Calculated properties

Sc2ZrNbN4 in P2/m, monoclinic / r2SCAN / C46 27.0 GPa
Sc2Pt4GeSi in Amm2, orthorhombic / r2SCAN / ε2 at 3 eV excluding the intraband (Drude) term 17 / ε2 at 5 eV excluding the intraband (Drude) term 9.4
4H-germanium in P63/mmc, hexagonal / HSE06 / theoretical min. direct gap 0.57 eV / theoretical band gap in the presence of spin-orbit coupling 0.47 eV / theoretical spin-orbit-corrected direct band-gap energy 0.47 eV
Mg2MnSbO6 in P21/m, monoclinic / r²SCAN+U / C44 55.7 GPa / C55 79.8 GPa / C66 81.3 GPa / C15 12.2 GPa / C25 -1.8 GPa / C35 34.6 GPa
Cs2RaI4 in C2/m / r²SCAN+rVV10 / electron effective mass along [010] 0.43 mₑ / effective mass of electrons at an angle of 12° to the normal of the (100) plane 0.47 mₑ / electron effective mass in a direction tilted 12 degrees from the c axis 1.8 mₑ
C16H12Cl3FeN2O2 in P-1, triclinic / r²SCAN+rVV10 / energy above hull (E_hull) 280 meV per atom / cohesion energy 5.07 eV/atom / density 1.80 g/cm3
Cs2RbRuO4 in C2, monoclinic / r²SCAN shifted to the HSE06 gap / long-wavelength refractive index 1.87 / ion-clamped dielectric constant 3.49 / RI at 589 nm 1.98 / long-wavelength refractive-index anisotropy 0.108 / birefringence at a wavelength of 589 nm 0.160 / threshold energy for direct absorption of 1 per micrometer 2.48 eV
GdYCBr2 in P3m1, trigonal / r²SCAN+rVV10 shifted to the HSE06 gap / theoretical excess of the optical onset over the energy gap 0.09 eV / threshold energy for direct absorption of 10 per micrometer 1.43 eV / α_dir(589 nm) 17 per μm / ideal solar cell efficiency for a 0.5 μm thick absorber with direct absorption only 30.6 %